First-principles data

Al3Sc (space group Pm-3m), randomly distributed substitutional Mo on Sc sites, mean over directions with stationary atoms, defect-to-lattice-site ratio 5.8:100, or 23% of the scandium positions / LDA + Kubo-Greenwood on PBEsol geometries / residual resistivity: 77.7 μΩ cm / residual resistivity per defect concentration: 13 μΩ cm per % of sites
W (space group Im-3m), randomly distributed substitutional Ag on W sites, mean over directions with stationary atoms, 6.0 defects for every 100 sites of the host lattice / r2SCAN + Kubo-Greenwood on PBEsol geometries (remark: spin-orbit coupling, which is left out, would probably raise it) / residual resistivity: 44.5 μΩ cm / residual resistivity per defect concentration: 7.4 μΩ cm per % of sites